First-principles data

When an In atom (neighbours O at 2.09, 2.10, 2.12 and 2.40 Å; nearest metal Ga at 3.17 Å; 2.31 Å from the defect) with the most spin in its sphere at an O vacancy (charge +1; the missing O was bonded to 3 In; nearest metals In at 2.2 Å, In at 2.3 Å, In at 3.0 Å, Zn at 3.2 Å and In at 3.7 Å) in amorphous InGaZnO4 of low density (4.75 g/cm³) is calculated with r2SCAN (remark: a learned potential made the glass; this form is never the stable one in HSE06), the spin-up minus spin-down s-electron count in the atomic PAW sphere is 0.064 electrons, the p contribution to the atom's net spin in its projector augmented-wave (PAW) sphere is 0.029 electrons and the on-site d spin population (PAW sphere) is 0.007 electrons.
When Pt substituting for Si (Pt_{Si}) in quartz (SiO2) (No. 154) (charge 0, spin 1, about C2 symmetry, nucleus: Pt with 4 O at 1.87 to 1.89 Å, part of the defect and with the most spin) is calculated with PBEsol on HSE06 geometries (remark: transition-metal guests' couplings missed their lab check; the orbital term is left out, and may be large), the axial hyperfine parameter b for platinum-195 (defined by A∥ = a + 2b) is 73.2 MHz.
When the reaction Ru(cod)(CO)3(g) + 11 O2(g) → Ru(s) + 8 CO2(g) + 3 CO(g) + 6 H2O(g) (cod: 1,5-cyclooctadiene) is calculated with ωB97M(2) with measured sublimation enthalpies (remark: the same calculation in ωB97M-V missed its lab check), the reaction enthalpy ΔH at T = 298 K is -45.85 eV.
When the reaction Ru(dmbd)(CO)2* + H2 → RuH(CO)2(dmbd·H)* (and then RuC8H12O2 leaves to the gas) on a-HfO2 with 6.7 OH groups per nm² after chemisorption of Ru(DMBD)(CO)3 as Ru(DMBD)(CO)2* with loss of CO (1.19 nm² cell) is calculated with HSE06-D3(BJ)//r2SCAN+rVV10 (remark: not checked against measurements; one patch of a glass that a learned potential made; the precursor's own reaction is doubtful; the saddle may be that of another motion), the activation energy Ea referenced to the adsorbed state is 0.95 eV and the ETS relative to the separated reactants is 0.85 eV.